Simulation summary

compound  system  functional  remark  result
gallium zinc oxide (amorphous, 2 Ga per 1 Zn)  O atom (of a hydroxyl; neighbours Ga at 1.88 Å (which has 4 O), Ga at 1.93 Å (5 O); H at 0.973 Å; 0.97 Å from the defect) at interstitial H (charge +1; as a hydroxyl; nearest metals Ga at 2.5 Å, Ga at 2.6 Å, Ga at 2.7 Å, Zn at 2.9 Å and Ga at 2.9 Å)  r²SCAN  not checked against measurements; a learned potential made the glass; includes a lasting rearrangement of the glass; without the cell's charged background, about 0.2 eV higher per unit of positive charge; with the core hole its sign may differ  initial-state oxygen 1s core-electron binding energy minus its mean value in the film without defects 0.88 eV; initial-state ΔBE(O 1s) vs. the same atom without the defect 0.78 eV
reaction of adsorbed ZrBr₄ with adsorbed AlCl₂ to adsorbed AlBrCl₂ and adsorbed ZrBr₃ on Al-terminated D0₂₃-ZrAl₃(110)  -  optB88-vdW//rev-vdW-DF2  this method puts whole depositions too far uphill  surface reaction energy ΔE, each adsorbate in its own cell 0.38 eV
Mo(CH₂CHCHCH₂)₃* → Mo(CH₂CHCHCH₂)₂(CH₂CHCCH₂)* + H* on Mo(110) precovered with 1.7 CH₂CHCHCH₂/nm²  surface cell area 1.75 nm²  optB88-vdW//rev-vdW-DF2  the same calculation in rev-vdW-DF2 missed its lab check on clean surfaces' barriers; any barrier to entering the layer is left out  transition-state energy referenced to the vapour-phase reactant -2.84 eV
SiO₂(101) (α-cristobalite, 4.9 single silanols/nm²)  band of the Si-O stretch of OH bonded to Si (mixed with the bend of OH bonded to Si; motion of the slab's own bonds; 5 modes per cell) at the reacting site before the step O-H* + Hf(MeCp)2Me(OMe) → O-Hf(MeCp)2(OMe)* + CH4, cell area 1.6 nm²  r2SCAN+rVV10  such values missed their lab check in r2SCAN+rVV10  lowest harmonic frequency in the band 891 cm-1; highest harmonic normal-mode frequency within the band 957 cm-1